DFT results

Mo(C6H6)2(g) + 2 SiCl4(g) + 4 H2(g) → MoSi2(s) + 2 C6H6(g) + 8 HCl(g) / RPBE//rev-vdW-DF2 (remark: this method missed its lab check, putting depositions too far uphill) / ΔG at 200 °C with each gas at 1 bar -0.03 eV